Within PBE0-D3(BJ)//ωB97X-D3(BJ), gaseous Zr(OH)⁻ (triplet, anion of: hydroxozirconium) (remark: the singlet is spin-contaminated, so the true gap is probably about twice this) is found to have an electronic energy of the singlet relative to the triplet of 0.23 eV. Within DFT (r2SCAN), interstitial H at the metastable form of the Σ5 (310)[001] symmetric tilt grain boundary in θ-CuAl2 (preferred segregation site, areal solute density 1/0.91 nm⁻²) (remark: a lower structure may exist) is found to have a shortest H-Al distance from the solute of 1.71 Å and a Voronoi volume of the H solute of 13.9 Å³. A surface Ru atom (bonded to H, 6 Al and 4 Ru; level with the adsorbate-free surface's top heavy atom; one of 2 alike) beside intact adsorbed Ti(NMe2)4 on clean (110) surface of RuAl (surface coverage 1.00 nm⁻²) was studied in r2SCAN on r2SCAN+rVV10 geometries, where its Bader charge of Ru (ground state) equals -1.77 e, its Bader charge of Ru (with the core hole, counting its charge) equals -1.61 e and its range of the initial-state Ru 3d5/2 shifts over the like atoms (highest less lowest) equals 0.06 eV. Within r2SCAN + Landauer transport, the asymmetric 43.1° grain boundary (3 -15 5)/(13 -9 3) (Σ37) in fcc Cu (remark: this method missed its lab check) is found to have a specific resistance of 0.206 fΩ m², a mean electron reflection probability (incident from the (3 -15 5) grain) of 18.5 %, a mean electron reflection probability (incident from the (13 -9 3) grain) of 19.7 % and a Landauer conductance per area of 0.9252 ×10¹⁵ S/m².